Simulation summary

Crystal & Space group & Case & Theory & Remark & Surface formation energy [J/m2] \\
\hline
monoclinic dinitrogen tetroxide(102̄) slab & P2₁/c & - & r2SCAN+rVV10 & - & 0.1 \\
CaCu₁₀Zn₂(100) slab & Fmmm & - & r2SCAN & - & 1.4 \\
Zn₂SnSe₄(101) slab & I4̄2m & - & r2SCAN & - & 0.3 \\
Fe8Co2Ga & C2/m & (20-1) surface & r2SCAN & - & 2.3 \\
AgGaSeS(111̄) slab & Cc & - & r2SCAN+rVV10 & - & 0.5 \\
Sc₂Ni₃Be(112̄3) slab & R3̄m & ISPIN = 1 & r2SCAN & - & 1.9 \\
La₁₂Ni₆Zn(110) slab & Im3̄ & ISPIN = 1 & r2SCAN & perhaps lowered by a distortion & 0.8 \\
SrAg2In5 & Immm & (103) surface & r2SCAN & - & 0.5 \\
hollandite-type KAlTi₃O₈(201̄) slab & Cm & - & r2SCAN & - & 0.6 \\
Y₂FeCrO₆(211̄) slab & P2₁/c & - & r2SCAN & - & 1.5 \\
barium cobalt niobate(101̄2) slab & P3̄m1 & - & r2SCAN & - & 1.1 \\
Y₂Ni₄AlSi₃(112) slab & P4̄m2 & ISPIN = 1 & PBEsol & - & 1.8 \\